DFT results

Q: What does r2SCAN give for Pd₂GaTe (palladium gallium telluride) in Pmmn, #59?
A: The width of the spectral range with hyperbolic behavior is 0.00 eV, the C* is 3.9, the L* colour parameter is 77, the a* (+ red, − green) is 3, the CIELAB b* is 2 and the lowest plasma energy ħω_p over all polarisations is 4.39 eV.

Q: What does r2SCAN give for CaCu9Cd2 in P4/mbm?
A: The width of the spectral range with hyperbolic behavior is 0.00 eV, the C* is 7, the L* colour parameter is 85, the a* (+ red, − green) is 6, the CIELAB b* is 5 and the lowest plasma energy ħω_p over all polarisations is 5.14 eV.

Q: What does r2SCAN give for Zr₂Ni₂P₃ (zirconium nickel phosphide) in C2/m, #12?
A: The width of the spectral range with hyperbolic behavior is 0.00 eV, the C* is 1, the L* colour parameter is 74, the a* (+ red, − green) is 0.00, the CIELAB b* is 1.4 and the lowest plasma energy ħω_p over all polarisations is 2.53 eV.

Q: What does r2SCAN give for intermetallic Y₃MgIn₂ in P3̄m1, #164?
A: The width of the spectral range with hyperbolic behavior is 0.00 eV, the C* is 3, the L* colour parameter is 81, the a* (+ red, − green) is 1, the CIELAB b* is 2 and the lowest plasma energy ħω_p over all polarisations is 1.87 eV.

Q: What does r2SCAN+rVV10 give for Al₂GeMo₃Si₃ in C2, #5?
A: The width of the spectral range with hyperbolic behavior is 0.00 eV, the C* is 1, the L* colour parameter is 74, the a* (+ red, − green) is 1, the CIELAB b* is 0.0 and the lowest plasma energy ħω_p over all polarisations is 2.16 eV.

Task: estimate the r2SCAN result for C₃SiZr₄ in P6₃/mmc, #194.
Answer: width of the spectral range with hyperbolic behavior 0.00 eV, C* 3, L* colour parameter 75.4, a* (+ red, − green) 1, CIELAB b* 3 and lowest plasma energy ħω_p over all polarisations 4.00 eV

Task: estimate the r2SCAN result for Zr₃As (zirconium arsenide) in P4₂/n, #86.
Answer: width of the spectral range with hyperbolic behavior 0.00 eV, C* 5, L* colour parameter 78, a* (+ red, − green) 1, CIELAB b* 5 and lowest plasma energy ħω_p over all polarisations 1.39 eV

Task: estimate the r2SCAN result for intermetallic Ti₄Pd₁₅Au in P4/mmm, #123.
Answer: width of the spectral range with hyperbolic behavior 0.00 eV, C* 4, L* colour parameter 85, a* (+ red, − green) 1, CIELAB b* 3 and lowest plasma energy ħω_p over all polarisations 2.03 eV

Task: estimate the r2SCAN result for intermetallic CaMgAl in Imma, #74.
Answer: width of the spectral range with hyperbolic behavior 0.00 eV, C* 8, L* colour parameter 85, a* (+ red, − green) 2, CIELAB b* 7 and lowest plasma energy ħω_p over all polarisations 4.65 eV

Q: What does r2SCAN give for TiNb₅C₅ (titanium niobium carbide) in C2/m, #12?
A: The width of the spectral range with hyperbolic behavior is 0.00 eV, the C* is 5, the L* colour parameter is 77, the a* (+ red, − green) is -2, the CIELAB b* is 5 and the lowest plasma energy ħω_p over all polarisations is 3.14 eV.

Task: estimate the r2SCAN+D4 result for intermetallic Ta₈Al in R3̄, #148.
Answer: width of the spectral range with hyperbolic behavior 0.00 eV, C* 9, L* colour parameter 78, a* (+ red, − green) 5, CIELAB b* 7 and lowest plasma energy ħω_p over all polarisations 3.46 eV

Task: estimate the r2SCAN result for CoCu3Al6 in P3m1.
Answer: width of the spectral range with hyperbolic behavior 0.18 eV, C* 7, L* colour parameter 77, a* (+ red, − green) 2, CIELAB b* -7 and lowest plasma energy ħω_p over all polarisations 2.86 eV

Task: estimate the r2SCAN result for TiPdGe in P-62m.
Answer: width of the spectral range with hyperbolic behavior 0.00 eV, C* 4, L* colour parameter 76, a* (+ red, − green) -3, CIELAB b* 2 and lowest plasma energy ħω_p over all polarisations 1.31 eV

Task: estimate the r2SCAN result for Mo₂S₃ (molybdenum sulfide) in P2₁/m, #11.
Answer: width of the spectral range with hyperbolic behavior 0.56 eV, C* 2, L* colour parameter 69.8, a* (+ red, − green) 0.00, CIELAB b* -2 and lowest plasma energy ħω_p over all polarisations 0.97 eV

Task: estimate the r2SCAN result for TmMg3Au2 in P-62m.
Answer: width of the spectral range with hyperbolic behavior 0.00 eV, C* 2.7, L* colour parameter 86, a* (+ red, − green) -1, CIELAB b* 3 and lowest plasma energy ħω_p over all polarisations 3.15 eV

Task: estimate the r2SCAN result for ullmannite-type PdSbSe.
Answer: width of the spectral range with hyperbolic behavior 0.00 eV, C* 5, L* colour parameter 73, a* (+ red, − green) 3, CIELAB b* -4 and lowest plasma energy ħω_p over all polarisations 2.92 eV

Task: estimate the r2SCAN result for Pd₆Ag₃Sb (palladium silver antimonide) in P2₁/m, #11.
Answer: width of the spectral range with hyperbolic behavior 0.00 eV, C* 5.9, L* colour parameter 82, a* (+ red, − green) -1, CIELAB b* 6 and lowest plasma energy ħω_p over all polarisations 3.41 eV

Task: estimate the r2SCAN result for ScAl₂B₆ (scandium aluminum boride) in P6/mmm, #191.
Answer: width of the spectral range with hyperbolic behavior 0.29 eV, C* 9, L* colour parameter 74, a* (+ red, − green) 0.00, CIELAB b* 9 and lowest plasma energy ħω_p over all polarisations 4.06 eV

Task: estimate the r2SCAN result for Ir3Pt in R-3m.
Answer: width of the spectral range with hyperbolic behavior 0.00 eV, C* 1, L* colour parameter 90, a* (+ red, − green) 0.00, CIELAB b* 1 and lowest plasma energy ħω_p over all polarisations 6.21 eV

Q: What does r2SCAN give for intermetallic Zr₆Cu₇Zn₁₆ in Fm3̄m, #225?
A: The width of the spectral range with hyperbolic behavior is 0.00 eV, the C* is 7, the L* colour parameter is 80, the a* (+ red, − green) is -3, the CIELAB b* is 7 and the lowest plasma energy ħω_p over all polarisations is 2.46 eV.

Q: What does r2SCAN give for intermetallic BaPd₂Sn in Pnma, #62?
A: The width of the spectral range with hyperbolic behavior is 0.00 eV, the C* is 6, the L* colour parameter is 76.6, the a* (+ red, − green) is -3, the CIELAB b* is 5 and the lowest plasma energy ħω_p over all polarisations is 2.50 eV.

Task: estimate the r2SCAN result for filled β-Mn-type Mo₃NPt₂.
Answer: width of the spectral range with hyperbolic behavior 0.00 eV, C* 2, L* colour parameter 84.3, a* (+ red, − green) -2, CIELAB b* 1 and lowest plasma energy ħω_p over all polarisations 1.22 eV

Q: What does r2SCAN give for intermetallic PdZn₃ in I4/mmm, #139?
A: The width of the spectral range with hyperbolic behavior is 0.00 eV, the C* is 4, the L* colour parameter is 82, the a* (+ red, − green) is -1, the CIELAB b* is 4 and the lowest plasma energy ħω_p over all polarisations is 5.45 eV.

Task: estimate the r2SCAN result for Ta3B2 in P4/mbm.
Answer: width of the spectral range with hyperbolic behavior 0.00 eV, C* 2, L* colour parameter 77, a* (+ red, − green) 0.00, CIELAB b* 2 and lowest plasma energy ħω_p over all polarisations 4.31 eV

Q: What does r2SCAN+rVV10 give for intermetallic CaPdBi in Pnma, #62?
A: The width of the spectral range with hyperbolic behavior is 0.00 eV, the C* is 5, the L* colour parameter is 68, the a* (+ red, − green) is -2, the CIELAB b* is -4 and the lowest plasma energy ħω_p over all polarisations is 3.19 eV.

Q: What does r2SCAN+rVV10 give for CMo₂PrSi₂ in P4/mmm, #123?
A: The width of the spectral range with hyperbolic behavior is 0.00 eV, the C* is 6, the L* colour parameter is 76, the a* (+ red, − green) is 3, the CIELAB b* is 5 and the lowest plasma energy ħω_p over all polarisations is 3.72 eV.

Task: estimate the r2SCAN+rVV10 result for PtAu2Sn4 in C2/m.
Answer: width of the spectral range with hyperbolic behavior 0.00 eV, C* 1, L* colour parameter 85, a* (+ red, − green) 1, CIELAB b* -1 and lowest plasma energy ħω_p over all polarisations 4.47 eV

Q: What does r2SCAN give for GeN₃Ti₄ in P6₃/mmc, #194?
A: The width of the spectral range with hyperbolic behavior is 0.00 eV, the C* is 13, the L* colour parameter is 87, the a* (+ red, − green) is -5, the CIELAB b* is 12 and the lowest plasma energy ħω_p over all polarisations is 4.04 eV.

Q: What does r2SCAN give for Sc₂AlSi₂ (scandium aluminum silicide) in P4/mbm, #127?
A: The width of the spectral range with hyperbolic behavior is 0.00 eV, the C* is 3, the L* colour parameter is 78, the a* (+ red, − green) is -1, the CIELAB b* is -3 and the lowest plasma energy ħω_p over all polarisations is 3.32 eV.

Q: What does r2SCAN give for intermetallic SrLa₈Co₄ in I4/m, #87?
A: The width of the spectral range with hyperbolic behavior is 0.00 eV, the C* is 1, the L* colour parameter is 80, the a* (+ red, − green) is 1, the CIELAB b* is 1 and the lowest plasma energy ħω_p over all polarisations is 1.91 eV.

Task: estimate the r2SCAN+rVV10 result for intermetallic Sc₃Mg₂Zr in P4/mmm, #123.
Answer: width of the spectral range with hyperbolic behavior 0.00 eV, C* 4, L* colour parameter 78, a* (+ red, − green) 4, CIELAB b* 1 and lowest plasma energy ħω_p over all polarisations 2.12 eV

Q: What does r2SCAN+rVV10 give for TaNb₄C₄ (tantalum niobium carbide) in I4/m, #87?
A: The width of the spectral range with hyperbolic behavior is 0.00 eV, the C* is 3, the L* colour parameter is 78, the a* (+ red, − green) is 3, the CIELAB b* is 0.0 and the lowest plasma energy ħω_p over all polarisations is 3.84 eV.